Computed values

Compound & Space group & Theory & Field gradient Vzz (Ba) [×10²¹ V/m²] & Field gradient's asymmetry (Ba) & Quadrupole coupling size (Ba) [MHz] & Highest NQR line (Ba) [MHz] & Field gradient Vzz (Mn) [×10²¹ V/m²] & Field gradient's asymmetry (Mn) \\
\hline
Ba$_{2}$H$_{6}$MnO$_{16}$P$_{4}$ & #14 & r2SCAN+U & -7.03 & 0.90 & 40.1 & 22.6 & -2.56 & 0.23 \\